Task: estimate the HSE06 result for an O–Mg defect pair (O_C–Mg_Si) in 4H-carborundum (space group P63mc) (4H polytype, charge +1, spin 1/2, on the hexagonal site of C and the quasi-cubic site of Si, about C1 symmetry, nucleus: C with 3 Si at 1.85 to 1.86 Å and 1 Mg at 2.16 Å, with the most spin).
Answer: A(¹³C) principal value (smallest in magnitude) -6.20 MHz, middle principal component of the carbon-13 HFC tensor (ordered by magnitude) -6.24 MHz, principal ¹³C hyperfine coupling constant of largest magnitude 140 MHz and part of the ¹³C hyperfine constant a_iso due to core-electron spin polarization -56.0 MHz

Task: estimate the HSE06 result for Zn at a substitutional site (Zn_C) in cubic diamond (carbon) (charge -1, spin 1/2, about C3v symmetry, nucleus: C with 4 C at 1.49 to 1.56 Å, 1.49 Å from the atom with the most spin, mean of 3 alike).
Answer: A(¹³C) principal value (smallest in magnitude) -13.3 MHz, middle principal component of the carbon-13 HFC tensor (ordered by magnitude) -17.0 MHz, principal ¹³C hyperfine coupling constant of largest magnitude -18.5 MHz and part of the ¹³C hyperfine constant a_iso due to core-electron spin polarization 0.99 MHz